DFT results

Hf$_{0.5}$Zr$_{0.5}$O$_2$ (Pca2₁) (stress-free, one quasi-random Hf16Zr16O64 cell) was studied in r²SCAN (remark: not checked against measurements), where its Hill bulk modulus equals 214 GPa and its Hill shear modulus equals 113 GPa.
Within GGA-PBEsol, polar orthorhombic (Pca2_1) ZrO$_2$, Al on 12.5% of cation sites, Ti on 6.25% of cation sites, compensating O vacancies on 3.12% of O sites (stress-free, one quasi-random Zr26Al4Ti2O62 cell) (remark: not checked against measurements; uncertain, as one strain is very soft) is found to have a Hill bulk modulus of 158 GPa and a Hill shear modulus of 71 GPa.
polar orthorhombic (Pca21) HfO2 with Al on 6.25% of the cation sites and compensating vacancies on 1.56% of the O sites, with the dopants filling adjacent cation planes in turn, normal to the polar phase's b axis (stress-free, Hf30Al2O63 cell) was studied in DFT-LDA (remark: not checked against measurements), where its Hill bulk modulus equals 216 GPa and its Hill shear modulus equals 106 GPa.
Tm-substituted polar orthorhombic ZrO$_2$ with Tm on 18.8% of cation sites and 4.69% of the O sites vacant to compensate it (stress-free, one quasi-random Zr26Tm6O61 cell) was studied in GGA-PBEsol (remark: not checked against measurements; the polar phase is strongly distorted), where its Hill bulk modulus equals 189 GPa and its Hill shear modulus equals 80 GPa.
Within HSE, Zn,Mo-codoped polar orthorhombic ZrO$_2$ (Pca2₁) with 3.12% Zn and 3.12% Mo on the cation sites (stress-free, one quasi-random Zr30ZnMoO64 cell) (remark: not checked against measurements) is found to have a Hill bulk modulus of 169 GPa and a Hill shear modulus of 91 GPa.
polar orthorhombic (Pca21) ZrO2 with Ga on 3.12% of the cation sites, Sc on 3.12% of the cation sites and compensating vacancies on 1.56% of the O sites (stress-free, one quasi-random Zr30GaScO63 cell) was studied in HSE (remark: not checked against measurements), where its Hill bulk modulus equals 200 GPa and its Hill shear modulus equals 97 GPa.
polar orthorhombic (Pca2_1) ZrO$_2$, Y on 6.25% of cation sites, Gd on 6.25% of cation sites, compensating O vacancies on 3.12% of O sites (stress-free, one quasi-random Zr28Y2Gd2O62 cell) was studied in GGA-PBEsol (remark: not checked against measurements; a more distorted form of the stress-free polar phase is lower), where its Hill bulk modulus equals 201 GPa and its Hill shear modulus equals 85 GPa.
scandium and tantalum co-doped tetragonal-phase Hf$_{0.5}$Zr$_{0.5}$O$_2$ (P42/nmc), at 3.12% and 3.12% of cation sites, respectively (stress-free, one quasi-random Hf15Zr15ScTaO64 cell) was studied in r2SCAN+rVV10 (remark: not checked against measurements), where its Hill bulk modulus equals 198 GPa and its Hill shear modulus equals 67 GPa.
Within HSE, Sc,Nb-codoped polar orthorhombic Hf$_{0.5}$Zr$_{0.5}$O$_2$ (Pca2₁) with 12.5% Sc and 12.5% Nb on the cation sites (stress-free, one quasi-random Hf12Zr12Sc4Nb4O64 cell) (remark: not checked against measurements) is found to have a Hill bulk modulus of 187 GPa and a Hill shear modulus of 106 GPa.
Sc-substituted polar orthorhombic ZrO$_2$ with Sc on 6.25% of cation sites and 1.56% of the O sites vacant to compensate it (stress-free, one quasi-random Zr30Sc2O63 cell) was studied in HSE (remark: not checked against measurements), where its Hill bulk modulus equals 205 GPa and its Hill shear modulus equals 102 GPa.
polar orthorhombic HfO$_2$ (space group Pca2_1) with 3.12% of the cations replaced by La and 1.56% of the anions replaced by F (stress-free, one quasi-random Hf31LaO63F cell) was studied in HSE (remark: not checked against measurements), where its Hill bulk modulus equals 214 GPa and its Hill shear modulus equals 114 GPa.
Ca,Mo-codoped polar orthorhombic HfO$_2$ (Pca2₁) with 6.25% Ca and 6.25% Mo on the cation sites (stress-free, one quasi-random Hf28Ca2Mo2O64 cell) was studied in r2SCAN+rVV10 (remark: not checked against measurements), where its Hill bulk modulus equals 202 GPa and its Hill shear modulus equals 108 GPa.
the tetragonal P42/nmc phase of HfO$_2$ with 6.25% Si on cation sites, the dopants filling neighbouring cation planes one after another, planes normal to the polar phase's b axis (stress-free, Hf30Si2O64 cell) was studied in r2SCAN+rVV10 (remark: not checked against measurements), where its Hill bulk modulus equals 211 GPa and its Hill shear modulus equals 47 GPa.
Within GGA-PBEsol, HfO$_2$ in the polar orthorhombic phase (space group Pca2_1, No. 29) with uncompensated V_O on 6.25% of O sites (stress-free, Hf32O60 cell) (remark: not checked against measurements) is found to have a Hill bulk modulus of 196 GPa and a Hill shear modulus of 107 GPa.
Within r²SCAN, Cd-substituted polar orthorhombic ZrO$_2$ with Cd on 9.38% of cation sites and 4.69% of the O sites vacant to compensate it (stress-free, one quasi-random Zr29Cd3O61 cell) (remark: not checked against measurements; the polar phase is strongly distorted) is found to have a Hill bulk modulus of 186 GPa and a Hill shear modulus of 76 GPa.
Within r2SCAN+rVV10, Sc,Ta-codoped polar orthorhombic HfO$_2$ (Pca2₁) with 12.5% Sc and 12.5% Ta on the cation sites (stress-free, one quasi-random Hf24Sc4Ta4O64 cell) (remark: not checked against measurements) is found to have a Hill bulk modulus of 218 GPa and a Hill shear modulus of 118 GPa.